Simulation summary

Formula, Symmetry, Method, Result
Nb3 Te4, P63/m, r²SCAN+rVV10, elongation of the equilibrium shape 1.29; flatness of the equilibrium shape 1; share of the equilibrium shape on its main form of face 45 %; mean surface energy of the equilibrium shape 0.723 J/m²; formation energy of a 5 nm particle -0.411 eV per atom; sphericity of the equilibrium shape 0.94
B1 Cu1 Hg2 Se4, I-4, r²SCAN+rVV10, elongation of the equilibrium shape 1; flatness of the equilibrium shape 1.12; share of the equilibrium shape on its main form of face 67 %; mean surface energy of the equilibrium shape 0.40 J/m²; formation energy of a 5 nm particle -0.129 eV per atom; sphericity of the equilibrium shape 0.92
Ge2 Lu2 O7, C2/m, r²SCAN, elongation of the equilibrium shape 1.046; flatness of the equilibrium shape 1.26; share of the equilibrium shape on its main form of face 40 %; mean surface energy of the equilibrium shape 1.18 J/m²; formation energy of a 5 nm particle -2.675 eV per atom; sphericity of the equilibrium shape 0.90
ordered Hf0.75Zr0.25O2, I-42m, r²SCAN+rVV10, elongation of the equilibrium shape 1; flatness of the equilibrium shape 1.2; share of the equilibrium shape on its main form of face 48 %; mean surface energy of the equilibrium shape 1.62 J/m²; formation energy of a 5 nm particle -3.666 eV per atom; sphericity of the equilibrium shape 0.92
Co4 Ga3 Zr1, R-3m, r²SCAN, elongation of the equilibrium shape 1; flatness of the equilibrium shape 1.06; mean surface energy of the equilibrium shape 1.693 J/m²; formation energy of a 5 nm particle -0.090 eV per atom
Ag1 Ba2 Br2 O2, I4/mmm, r²SCAN+rVV10, elongation of the equilibrium shape 1; flatness of the equilibrium shape 2.77; share of the equilibrium shape on its main form of face 57 %; mean surface energy of the equilibrium shape 0.44 J/m²; formation energy of a 5 nm particle -2.015 eV per atom; sphericity of the equilibrium shape 0.77
O6 Sn1 Ti2, P-31m, r²SCAN, elongation of the equilibrium shape 1; flatness of the equilibrium shape 1.22; share of the equilibrium shape on its main form of face 73 %; mean surface energy of the equilibrium shape 0.98 J/m²; formation energy of a 5 nm particle -2.720 eV per atom; sphericity of the equilibrium shape 0.92
Hf1 S1 Si1, P4/nmm, r²SCAN, elongation of the equilibrium shape 1; flatness of the equilibrium shape 3.611; share of the equilibrium shape on its main form of face 63 %; mean surface energy of the equilibrium shape 0.77 J/m²; formation energy of a 5 nm particle -1.128 eV per atom; sphericity of the equilibrium shape 0.71